Benchmark for CsMnCl3 (Pm-3m)

Lattice constant a: calculated: r²SCAN 5.097 Å; HSE06 5.133 Å; PBEsol 5.006 Å | experiment: 5.111 Å (CsMnCl3 III (cubic perovskite), high-pressure form)